- YBO3 [Cmcm], holes: r²SCAN+SOC thermopower S with 1e+18 carriers/cm³ at 600 K 776 uV/K, thermopower S with 1e+19 carriers/cm³ at 600 K 577 uV/K, thermopower S with 1e+20 carriers/cm³ at 600 K 379 uV/K, thermopower S with 1e+21 carriers/cm³ at 600 K 181 uV/K
- GeSb4S7 [P21/m]: r²SCAN+rVV10 vib. free energy (50 K) 31 meV/atom, vib. free energy (100 K) 26 meV/atom, vib. free energy (200 K) 5 meV/atom, vib. free energy (298 K) -27 meV/atom, vib. free energy (600 K) -167 meV/atom, vib. free energy (1000 K) -413 meV/atom
- Mg14ZnNiO16 [Pmmm]: r²SCAN+U and HSE06 high-frequency relative permittivity 3.18, ionic permittivity 7.18, index of refraction 1.78, birefringence δ 0.017, below-gap reflectance 0.079, electronic polarisability 30.0 Å³ per formula unit
- CrWO3 [P2_1/c], evaluated at temperature T = 600 K: r²SCAN+U phononic part of the thermal conductivity for heat flow along the crystallographic a axis 5.0 W/mK, κph ∥ b 4.9 W/mK, lattice thermal conductivity along [001] 4.3 W/mK
- Ca2Zn2P3 [C2/m], evaluated at temperature T = 600 K: r2SCAN cubic anharmonicity of the forces at classical thermal amplitudes as a percentage of the harmonic term 30, four-phonon scattering as a percentage of all scattering of heat-carrying phonons 12, percentage contribution of tunneling to thermal conductivity 19
- half-Heusler HfIrSb [F-43m], electrons: HSE06+SOC thermopower S with 1e+18 carriers/cm³ at 900 K -538 uV/K, thermopower S with 1e+19 carriers/cm³ at 900 K -346 uV/K, thermopower S with 1e+20 carriers/cm³ at 900 K -198 uV/K, thermopower S with 1e+21 carriers/cm³ at 900 K -164 uV/K
- SbBrO2F6 [P2/c]: r²SCAN+rVV10 (remark: without LO-TO splitting) highest optical phonon frequency at Γ 1007 cm-1
- VMoO2 [Pc]: r²SCAN+U one-dimensional rms displacement of V atoms at 298 K 0.065 Å, one-dimensional rms displacement of Mo atoms at 298 K 0.073 Å, one-dimensional rms displacement of O atoms at 298 K 0.072 Å